Calculations on the splitting of surface-bound SiF2I into surface-bound SiF2 and one iodine adatom on the nickel/silicon-terminated (010) face of NiSi (b the shortest axis, c the longest) with harmonic transition-state theory on RPBE//rev-vdW-DF2 yield a log10 k_fwd (s⁻¹) at 200 °C of 10.1, a log10 k_fwd (s⁻¹) at 300 °C of 10.6, a log10 k_fwd (s⁻¹) at 400 °C of 10.9 and a log10 of the site-normalized backward rate constant in s⁻¹ at unit coverages, 300 °C of 5.9.
With r²SCAN, we obtain for an O atom (bonded to 1 Ga and 2 Zn; 3.78 Å from the defect) at an O vacancy (charge +2; the missing O was bonded to 1 Ga and 3 Zn; nearest metals Ga at 2.1 Å, Zn at 2.2 Å, Zn at 2.4 Å, Zn at 3.1 Å and Zn at 3.1 Å) in amorphous oxide of Ga and Zn in the atomic ratio 1:2 (remark: not checked against measurements; a learned potential made the glass; without the cell's charged background, about 0.2 eV higher per unit of positive charge; with the core hole its sign may differ) an O 1s binding energy shift in the initial-state approximation, relative to the O mean in the pristine film of -0.21 eV and an initial-state O 1s core-level binding energy shift relative to the same atom in the defect-free structure of 0.29 eV.